Computed values

Q: What does r2SCAN give for monoclinic GdBiO₄ (space group No. 14) (T = 300 K)?
A: The median phonon MFP for thermal transport is 25 nm, the thermal-conductivity-weighted median phonon group velocity is 2.4 km s⁻¹ and the τ_median of heat-conducting phonons is 9.4 ps.

Task: estimate the r2SCAN result for Sr2Al6O11 (space group Pnnm) (at 600 K).
Answer: median phonon MFP for thermal transport 1.7 nm, thermal-conductivity-weighted median phonon group velocity 2.4 km s⁻¹ and τ_median of heat-conducting phonons 0.92 ps

Task: estimate the r2SCAN result for orthorhombic MgZnZrO₄ (space group No. 74) (T = 600 K).
Answer: median phonon MFP for thermal transport 31 nm, thermal-conductivity-weighted median phonon group velocity 3.6 km s⁻¹ and τ_median of heat-conducting phonons 7.8 ps

Task: estimate the r2SCAN+U result for CaNiSi₂O₆ clinopyroxene (T = 300 K).
Answer: median phonon MFP for thermal transport 27 nm, thermal-conductivity-weighted median phonon group velocity 3.8 km s⁻¹ and τ_median of heat-conducting phonons 6.1 ps

Task: estimate the r2SCAN+U result for rhombohedral La₂CoCrO₆ (space group No. 148) (T = 300 K).
Answer: median phonon MFP for thermal transport 8.4 nm, thermal-conductivity-weighted median phonon group velocity 3.0 km s⁻¹ and τ_median of heat-conducting phonons 3.5 ps

Task: estimate the r2SCAN result for O3-NaRhO₂ (T = 600 K).
Answer: median phonon MFP for thermal transport 28 nm, thermal-conductivity-weighted median phonon group velocity 3.8 km s⁻¹ and τ_median of heat-conducting phonons 7.0 ps

Q: What does r2SCAN give for BaMg3(CO3)4 (space group R32) (at 300 K)?
A: The median phonon MFP for thermal transport is 7.5 nm, the thermal-conductivity-weighted median phonon group velocity is 2.6 km s⁻¹ and the τ_median of heat-conducting phonons is 3.2 ps.

Task: estimate the r2SCAN result for B₂O₃-II (T = 600 K).
Answer: median phonon MFP for thermal transport 35 nm, thermal-conductivity-weighted median phonon group velocity 6.4 km s⁻¹ and τ_median of heat-conducting phonons 5.4 ps